Simulation summary

* monoclinic hafnia, silicon-for-hafnium substitution paired with a calcium-for-hafnium substitution, in the q = -2 charge state: r2SCAN (remark: such values missed their lab check) O 1s binding energy shift relative to defect-free bulk in the initial-state approximation (single atom 4.2 Å from the defect centre) -0.91 eV
* α-aluminum oxide, magnesium-for-aluminum substitution paired with a carbon-for-oxygen substitution, in the q = +1 charge state: r2SCAN (remark: such values missed their lab check) O 1s binding energy shift relative to defect-free bulk in the initial-state approximation (single atom 1.8 Å from the defect centre) 1.98 eV, oxygen 1s initial-state core-level shift (CLS) in binding energy with respect to the pristine crystal, for the one atom with the lower value among 2 inequivalent types 2.3 Å from the center of the defect -0.15 eV, initial-state O 1s core-level shift (CLS, binding-energy scale) from pristine bulk for one atom in the shell 2.3 Å from the defect center, higher in value of the shell's 2 site classes 2.27 eV, O 1s binding energy shift relative to defect-free bulk in the initial-state approximation (single atom 2.5 Å from the defect centre) -0.21 eV, oxygen 1s initial-state core-level shift (CLS) in binding energy with respect to the pristine crystal, for the one atom with the lower value among 2 inequivalent types 2.8 Å from the center of the defect -0.27 eV, initial-state O 1s core-level shift (CLS, binding-energy scale) from pristine bulk for one atom in the shell 2.8 Å from the defect center, higher in value of the shell's 2 site classes 0.75 eV
* baddeleyite (zirconium dioxide), nitrogen-for-oxygen substitution paired with a gallium-for-zirconium substitution, defect charge +2, O site with CN = 3, host d(O–Zr) = 2.05–2.16 Å: r2SCAN (remark: such values missed their lab check) initial-state O 1s core-level shift (ΔBE) from pristine bulk for one atom in the shell 3.4 Å from the defect center, ranked 2nd of the shell's 3 site classes by decreasing value 0.44 eV, initial-state O 1s core-level binding-energy shift relative to the perfect crystal (single atom 3.4 Å from the defect center, highest value among 3 inequivalent sites at that distance) 0.75 eV, O 1s binding energy shift relative to defect-free bulk in the initial-state approximation (single atom 4.2 Å from the defect centre) 0.27 eV, O 1s binding energy shift relative to defect-free bulk in the initial-state approximation (single atom 5.4 Å from the defect centre) 0.65 eV
* cubic Y2O3 (Ia-3), Al on Y's site next to a vacancy of Y, charge -3, on the Y site with 6 O at 2.28 Å and the Y site with 6 O at 2.25 to 2.33 Å: r2SCAN (remark: such values missed their lab check) oxygen 1s initial-state core-level shift (CLS) in binding energy with respect to the pristine crystal, for the one atom with the lower value among 2 inequivalent types 1.6 Å from the center of the defect -1.21 eV, initial-state O 1s core-level shift (CLS, binding-energy scale) from pristine bulk for one atom in the shell 1.6 Å from the defect center, higher in value of the shell's 2 site classes -1.15 eV, O 1s binding energy shift relative to defect-free bulk in the initial-state approximation (single atom 2.9 Å from the defect centre) -0.61 eV, O 1s binding energy shift relative to defect-free bulk in the initial-state approximation (single atom 3.0 Å from the defect centre) -1.33 eV, O 1s binding energy shift relative to defect-free bulk in the initial-state approximation (single atom 3.2 Å from the defect centre) -1.46 eV, O 1s binding energy shift relative to defect-free bulk in the initial-state approximation (single atom 3.4 Å from the defect centre) -1.23 eV
* bromellite (beryllia), interstitial hydrogen atom paired with a fluorine-for-oxygen substitution, in the q = -2 charge state: r2SCAN (remark: such values missed their lab check) oxygen 1s initial-state core-level shift (CLS) in binding energy with respect to the pristine crystal, for the one atom with the lower value among 2 inequivalent types 2.1 Å from the center of the defect -2.02 eV, initial-state O 1s core-level shift (CLS, binding-energy scale) from pristine bulk for one atom in the shell 2.1 Å from the defect center, higher in value of the shell's 2 site classes -1.95 eV, mean initial-state O 1s binding energy shift of 2 atoms at 2.6 Å from the defect centre, relative to the pristine crystal -1.76 eV, mean initial-state O 1s binding energy shift of 2 atoms at 2.9 Å from the defect centre, relative to the pristine crystal -1.23 eV, O 1s binding energy shift relative to defect-free bulk in the initial-state approximation (single atom 3.0 Å from the defect centre) -1.29 eV, O 1s binding energy shift relative to defect-free bulk in the initial-state approximation (single atom 3.4 Å from the defect centre) -1.54 eV
* alpha-quartz silicon dioxide, interstitial copper atom paired with a boron-for-silicon substitution, in the q = 0 charge state: r2SCAN (remark: such values missed their lab check) O 1s binding energy shift relative to defect-free bulk in the initial-state approximation (single atom 3.1 Å from the defect centre) 0.24 eV, O 1s binding energy shift relative to defect-free bulk in the initial-state approximation (single atom 3.2 Å from the defect centre) 1.21 eV, O 1s binding energy shift relative to defect-free bulk in the initial-state approximation (single atom 3.3 Å from the defect centre) 0.05 eV, O 1s binding energy shift relative to defect-free bulk in the initial-state approximation (single atom 3.4 Å from the defect centre) 0.66 eV, Si 2p binding energy shift relative to defect-free bulk in the initial-state approximation (single atom 3.5 Å from the defect centre) -0.32 eV, Si 2p binding energy shift relative to defect-free bulk in the initial-state approximation (single atom 3.6 Å from the defect centre) 0.41 eV
* beta-gallium(III) oxide (C2/m, no. 12), hafnium-for-gallium substitution paired with a beryllium-for-gallium substitution, Ga site (6 × O, 1.94–2.08 Å) + Ga site (4 × O, 1.84–1.87 Å), q = 0: r2SCAN (remark: such values missed their lab check) mean initial-state O 1s binding energy shift of 2 atoms at 3.1 Å from the defect centre, relative to the pristine crystal 0.12 eV, O 1s binding energy shift relative to defect-free bulk in the initial-state approximation (single atom 3.8 Å from the defect centre) 0.03 eV
* HZO (HfZrO₄) (Pc, no. 7), yttrium-for-hafnium substitution paired with a titanium-for-hafnium substitution, polar orthorhombic phase, alternating Hf/Zr (001) layers, charge state -1: r2SCAN (remark: such values missed their lab check) O 1s binding energy shift relative to defect-free bulk in the initial-state approximation (single atom 4.1 Å from the defect centre) -0.27 eV, O 1s binding energy shift relative to defect-free bulk in the initial-state approximation (single atom 4.3 Å from the defect centre) -0.28 eV